First-principles data

CuScCr2Se6 (R3) (on the lattice of CuAlCr2Se6) was studied in PBE, where its theoretical Eg equals 0.0 eV. Within SevenNet-0 (machine-learned potential), Ca2HfRuO6 (C2/m) is found to have a lowest q = 0 optical phonon frequency ν_opt (minus sign if imaginary) of 68.49 cm⁻¹. AlLi (P-6m2) was studied in PBE+D3, where its volume per atom equals 15 Å3/atom. Within PBEsol, eta-AuSn4 (Ccce) is found to have a DOS within ~0.2 eV of EF of 0.423 states/eV per atom.